{"formula": "Pt3Sc2Si2", "sg": "No. 55", "xc": "r²SCAN", "ρ [g/cm^3]": 10.82, "formation energy with respect to competing phases [meV per atom]": -35, "energy of cohesion [eV/atom]": 6.19, "total density of states (TDOS) at E_F [per eV per atom]": 0.17}